hexagonal Cu4Sn2Zr3 in P-62m by r²SCAN → electrons per atom (filled shells, Sn 5p) 3.2, band centre from the Fermi level (filled shells, Sn 5p) -3.12 eV